We ran HISS on interstitial H in amorphous In-W-Zn oxide (In:W:Zn = 3:1:2) (Fermi level at the conduction band minimum, against ½H2) (remark: a learned potential made the glass; not checked against measurements; single trapped electrons weren't searched, and may be lower in hybrids) and found that its standard deviation over samples of the lowest formation energy among all sites, charge +1 is 0.18 eV and its σ(E_f) across samples (lowest-energy site, q = -1, only the hydride for q = -1) is 0.20 eV.